Simulation summary

According to vdW-DF-C09, Zn<sub>5</sub>Ag<sub>5</sub>Ca<sub>2</sub> [Pmmm] has a mean density of states in a window of roughly ±0.4 eV centred on E<sub>F</sub> of 0.420 states/eV per atom.